DFT results

crystal  space group  case  method  remark  result
rhombohedral CaIrGe$_{2}$  No. 166  -  HSE12s  without LO-TO splitting  maximum zone-center phonon frequency (no LO-TO splitting) 221 cm-1
WSnS2Se2  P-3m1  -  rVV10  without LO-TO splitting  maximum zone-center phonon frequency (no LO-TO splitting) 344 cm-1
tetragonal CuAuSn  No. 139  under uniaxial strain of +3% in the [110] direction  optB88-vdW  -  average DOS within approximately ±0.2 eV of the Fermi level 0.329 states/eV per atom; E$_{strained}$ − E$_{unstrained}$ 3.015 meV atom⁻¹; σ (uniaxial, tension positive) 1.490 GPa
cubic strontium aluminum niobate  No. 225  -  DD-PBE0  -  calculated direct band gap 5.150 eV